At the revPBE0+SOC level, P substituting for Sb (site 2 of 4) in In4AlAsSb4 in Imm2 (1 in 12) shows a calculated widest gap in the density of states around E$_{F}$ of 0.910 eV and a calculated energy separation between the highest filled and lowest empty states of 0.910 eV.